Calculated properties

Q: What does PET-MAD, by classical dynamics give for hexagonal SrLaNi₈B₂ (P6/mmm, no. 191) (temperature: 1600)?
A: The average coefficient of linear thermal expansion between 300 K and 1600 K from MD simulations using a universal machine-learning potential is 14.0 ppm/°C.

Task: estimate the r²SCAN+rVV10 result for HfSnO$_3$ (R$\bar{3}$, #148).
Answer: formation energy from the elements -2.75 eV atom⁻¹

Task: estimate the DFT-r2SCAN result for Al$_2$GeO$_5$ (Pnnm, #58).
Answer: formation energy from the elements -2.74 eV atom⁻¹

Q: What does DFT-r2SCAN give for Pr$_2$Zn (I4/mmm, #139)?
A: The formation energy from the elements is -0.22 eV atom⁻¹.

Q: What does DFT-r2SCAN give for Ba2Sb2O7 (Imma)?
A: The ε$_∞$ (r2SCAN) is 3.97.

Task: estimate the DFT-PBEsol result for SrPd (Cmcm).
Answer: volume 26.1 Å3/atom

Q: What does DFT-HSE06 give for barium tetragermanate (P321, #150)?
A: The calculated smallest direct band-gap energy E$_g$,dir is 5.27 eV.

Task: estimate the DFT-r2SCAN result for Rb$_2$BaNb$_2$O$_7$ (C2/m, #12).
Answer: net magnetization 0.00 μ_B/atom